Calculated properties

## zincblende SiC, K(C), with the pure elements as reservoirs
HSE06 results
remark: not checked against measurements
formation energy at the VBM for charge state 0: 11.91 eV

## 2H-WS2, Ru(W), in the growth that favours it most, with chemical potentials relative to the elements of 0 eV for Ru and -0.53 eV for W
r2SCAN+rVV10 with HSE06 band edges results
remark: a lower state may be missing; not checked against measurements
formation energy at the VBM for charge state -1: 3.74 eV
formation energy at the VBM for charge state -2: 5.44 eV

## anatase TiO2 [I41/amd], P on Ti's site, in the growth that favours it most, with chemical potentials relative to the elements of 0 eV for P and -3.21 eV for Ti
r2SCAN with HSE06 band edges + a hydrogenic model with r2SCAN's band mass results
remark: not checked against measurements
formation energy at the VBM for charge state 0: 2.27 eV

## C [Fd-3m], Li(i), in the growth that favours it most, with chemical potentials relative to the elements of -0.26 eV for Li
r2SCAN with HSE06 band edges results
remark: a lower state may be missing; not checked against measurements
formation energy at the VBM for charge state +1: 4.11 eV
formation energy at the VBM for charge state 0: 8.70 eV
midgap formation energy: 6.76 eV